Computed values

copper, substitutional Cd atom by PBEsol (remark: this method missed its lab check) → change in formation energy at a hydrostatic volume change of -1.5% 130 meV, change in formation energy at a hydrostatic volume change of +1.5% -124 meV, change in formation energy at -2% biaxial strain in the (111) plane 224 meV, change in formation energy at +2% biaxial strain in the (111) plane -212 meV, change in formation energy at -1% strain under uniaxial stress along [100] 14 meV, change in formation energy at +1% strain under uniaxial stress along [100] -16 meV
4H-SiC (P63mc), W on Si's site, in its lowest form at each charge by DD-r2SCAN (remark: not checked against measurements) → relaxation volume (charge 0) 7.9 Å³, slope of the formation energy with tensile biaxial strain in the (001) plane (charge 0) -254 meV/%, slope of the formation energy with tensile strain under uniaxial stress along [100] (charge 0) -101 meV/%